Crystal; Symmetry; System; lab value; Functional; Remark; Formation energy per atom [eV atom⁻¹]
ZrPb₂O₂Se₂; I4/mmm; -; -; mBEEF; -; -1.66
C6H18I2N2Pd; C2/m; -; -; rVV10; -; -0.29
ordered Cs₀.₅K₀.₅GaPb; P4mm; -; -; PET-MAD-S 1.6 (machine-learned potential); doubtful: it relaxed to a cell whose proportions differ from the given one's by over 8%; -0.25
TiZr₃O; Pm3̄m; -; -; N12; -; -1.11
V3Fe2Pt; P3m1; -; -; r²SCAN; doubtful; 0.05
Sc₄GaC₂Pb; P6̄m2; -; -; r2SCAN+rVV10; -; -0.75
Ti₃Al (trititanium aluminide); Pm3̄n; -; Ti3Al (P63/mmc): formation enthalpy = -0.255 eV/atom (298 K); r2SCAN+D3(BJ)-ATM; -; -0.23
BeZnSeTe; P3m1; -; -; MACE-MPA-0 (machine-learned potential); -; -0.51
YAu4Ag2; I4/mmm; -; -; PET-OMAD-S (machine-learned potential); -; -0.37
PtHf₃Te₈; P3̄m1; -; -; rev-vdW-DF2; -; -0.70
Sn₃Al₃Rh₄Ir₂; Pmmm; -; -; HSE; -; -0.77
Sr3Fe2O4Cl2; I4/mmm; -; -; SCAN+rVV10; doubtful: it includes the strain energy of another functional's geometry; -2.48
Sn₂ZrSe₆; P3̄1m; -; -; DFT-LDA; doubtful: it includes the strain energy of another functional's geometry; -0.58
SrAg3Ga2; P6/mmm; -; -; GGA-PBEsol; -; -0.26
Y2CuO4; I4/mmm; -; -; GGA-PBEsol; -; -2.81
SnCu₄Sc; F4̄3m; -; -; GGA-PBEsol; -; -0.24
antiperovskite TlY₃C; -; -; -; GGA-PBEsol; -; -0.58
ZrMo2Se4Te2; P3m1; -; -; rev-vdW-DF2; -; -0.54
1T-titanium disulfide; P3̄m1; -; formation enthalpy = -407.1 kJ/mol (hexagonal, 298 K); r2SCAN+D3(BJ); -; -1.58
B₄PNSb₂; Pmm2; -; -; TM; doubtful: it includes the strain energy of another functional's geometry; 0.42
Y2Zr2S7; C2/m; -; -; r²SCAN; -; -1.94
UCu₂F₆; P321; -; -; r²SCAN; -; -2.64
AlNiWTa; F4̄3m; -; -; DFT-LDA; -; 0.00
Pd2PtZn2O8; C2/m; -; -; AM05; doubtful: it includes the strain energy of another functional's geometry; -0.69
PdAu2Fe4; Cmmm; -; -; PET-OMat-S (machine-learned potential); -; 0.08
anti-Ruddlesden–Popper Bi₂Ca₄O; -; -; -; r²SCAN; -; -1.74
In₂Ca₃Ge₄; C2/m; -; -; PET-OMAD-S (machine-learned potential); -; -0.46
CuK₂Rb₃AsP; R3̄m; R3̄m configuration, 100% heteroatomic pairs; -; HSE; -; -0.33
CoTa₂; I4/mcm; -; -; SevenNet-0 (machine-learned potential); -; -0.28
NiAg₂Ir; I4/mmm; -; -; r²SCAN; -; 0.48
VZrS₂Se₂; P6̄m2; -; -; r2SCAN+rVV10; doubtful: it includes the strain energy of another functional's geometry; -1.11
InSbS₃; Cmc2₁; -; -; LAK; doubtful: it includes the strain energy of another functional's geometry; -0.50